DFT results

Ga2SeS2 (I41md), (110) surface, ending in Ga over half a plane of S and Se, from the bulk band edges / HSE06 / electron affinity 2.95 eV
zirconium vanadium oxide (ZrVO4) (I41/a), (1 1 2)-oriented surface, O termination above 2 O, from the bulk band edges / HSE06 / electron affinity 4.63 eV
CsGaCl4 (Pnma), (100) surface, ending in Cl over Cs, from the bulk band edges / r²SCAN+rVV10 / electron affinity 2.20 eV
Ag2AsPSe4 (P1), (1 -1 0)-oriented surface, Ag termination above Se, from the bulk band edges / r²SCAN+rVV10 / electron affinity 4.04 eV
half-Heusler ScPdSb (F-43m), (1 0 0)-oriented surface, ScSb termination above Pd, from the bulk band edges / r2SCAN / electron affinity 3.41 eV
mawsonite (Cu6Fe2SnS8), (1 0 0)-oriented surface, CuSnS2 termination above Cu2S2, from the bulk band edges / r2SCAN / electron affinity 5.13 eV
magnesium hydroxyfluoride (Pnma), (0 0 1)-oriented surface, H termination above half a layer of F, O and 2 Mg, from the bulk band edges / HSE06 / electron affinity 0.84 eV
Sr3Se2S (P-3m1), (10-10) surface, ending in Sr (out of SrSe) over Se (out of SrSe) and SrS, from the bulk band edges / r²SCAN+rVV10 / electron affinity 0.30 eV
silver indium gallium selenide (Ag2InGaSe4) (I-4), (1 0 2)-oriented surface, Se termination above Ag2InGaSe2, from the bulk band edges / HSE06 / electron affinity 4.84 eV
barium tantalum oxide (Ba5Ta4O15) (P-3m1), (01-11)-oriented surface, Ba termination above O, from the bulk band edges / r2SCAN / electron affinity 1.28 eV
ordered SrSe0.25S0.75 (C2/m), (1 0 1)-oriented surface, Sr4SeS3 termination above Sr4SeS3, from the bulk band edges / HSE06 / electron affinity 1.82 eV
distorted infinite-layer CaFeO2, (0 0 1)-oriented surface, Ca termination above 2 O, from the bulk band edges / r²SCAN+U / electron affinity 0.12 eV